formula & space group & functional & remark & magnetic moment [μB/atom] \\
\hline
2H-BaMnO3 & P6_3/mmc & r2SCAN+rVV10 & - & 0.00 \\
CsSc2PaS4 & P-6m2 & DFT (r2SCAN) & the magnetic order is undecided & 0.19 \\